DFT results

LiCdPO₄ (C2, No. 5), Ag_{Cd}, (110)-oriented, in-plane biaxial strain of +1.6%, 1 of 5 sites doped / DFT (PBE) / lattice constant a: 6.990 Å / lattice constant b: 7.728 Å / unit-cell parameter c: 5.057 Å / ⟨d⟩ from the doped site to its 4 NNs: 2.262 Å / volume change per atom: -0.176 %
HgZn₅Te₆ (Cm, No. 8), (010)-oriented surface, 19.5 Å thick film / DFT (r2SCAN) / ionization potential (IP): 5.28 eV
NiCdSn₂, (101̄0) surface slab, thickness ≈ 7 Å, indices referred to the ordered cell / DFT (PBEsol) / near-Fermi-level density of states (DOS, window half-width ≈ 0.2 eV): 0.576 states/eV per atom
Bi₂Br₃I₃, 2D form / HSE06@PBE (remark: doubtful) / ionization potential (IP): 7.31 eV
wurtzite CdSe (P6₃mc, No. 186), (112̄0)-oriented surface, 6.4 Å thick film / revTPSS (remark: doubtful: it includes the strain energy of another functional's geometry) / specific surface energy: 0.27 J/m²
SnGe₂S₃ (P3m1, No. 156), (112̄0)-oriented surface, 5.8 Å thick film / DFT-LDA / theoretical band gap E_g: 0.53 eV
NaAuTe (P6₃/mmc, No. 194), (112̄0)-oriented surface, 4.7 Å thick film / DFT (PBE) / theoretical band gap E_g: 0.54 eV
In₄Ga₂Al₂Sb₅As₃ (Pm, No. 6) / HSEsol (remark: doubtful: it includes the strain energy of another functional's geometry) / E_mix (ref. In₂GaAlAs₄ and In₂GaAlSb₄, both R3m): 29.39 meV atom⁻¹
FeB-type TiSi, (010)-oriented surface, 7.3 Å thick film / PET-OMat-S (machine-learned potential) / specific surface energy: 1.87 J/m²
HfZrN₂ (P6̄m2, No. 187), V_{Hf}⁰, supercell of 36 atoms / DFT-LDA / near-Fermi-level density of states (DOS, window half-width ≈ 0.4 eV): 0.269 states/eV per atom
SnGe (P4/nmm), As substituting for Ge, 1 in 16 / DFT (PBE) / lattice constant a: 3.478 Å / unit-cell parameter c: 7.785 Å / ⟨d⟩ from the doped site to its 9 NNs: 2.994 Å / volume change per atom: -1.606 %
WMo₂TaN₄ (P6̄m2, No. 187), Sn_{Mo}, on 1 of 8 sublattice sites / AM05 / near-Fermi-level density of states (DOS, window half-width ≈ 0.4 eV): 0.332 states/eV per atom
LaAuAl₃ (I4mm, No. 107), (100)-oriented surface, 8.8 Å thick film / DFT (r2SCAN) / near-Fermi-level density of states (DOS, window half-width ≈ 0.2 eV): 0.576 states/eV per atom
rhombohedral Sb (R3̄m, No. 166), Sn_{Sb}, on 1 of 32 sublattice sites / r2SCAN+rVV10 (remark: doubtful) / near-Fermi-level density of states (DOS, window half-width ≈ 0.4 eV): 0.156 states/eV per atom
RbO (Immm, No. 71), (010)-oriented surface, 11.9 Å thick film / DFT (PBEsol) / E_vac − E_CBM: 1.35 eV
Al₅Sb₂P₂As (C2, No. 5) / HSE06@PBE / theoretical band gap E_g: 1.89 eV